PET-MAD-S 1.6+D3(BJ) (machine-learned potential) run on CdZnGeSe₄ (I4̄, #82) finished: formation enthalpy = -0.6 eV per atom
DFT (r2SCAN) run on MgCdZnS₃ (R3m, #160) finished: volume = 23 Å³ per atom